First-principles data

formula & system & method & remark & E$_{f}$ (q = +1) [eV] & E$_{f}$ (q = -1) [eV] \\
\hline
substitutional Cl on the O site in amorphous Ga-Zn-O (Ga:Zn = 1:2) & site: O, original coordination: 2 Ga (1.83, 1.85 Å) + 1 Zn (1.99 Å), Fermi level: CBM, reference states: ½Cl$_{2}$ and ½O$_{2}$ & HISS & a learned potential made the glass; not checked against measurements; one site in one model; includes a lasting rearrangement of the glass & 2.75 & 3.80 \\